zinc-blende GaN (space group F-43m) / GW (G0W0@PBE) / theoretical E$_{gap}$: 2.6 eV; vs lab value: band gap 3.27 eV (zincblende, direct)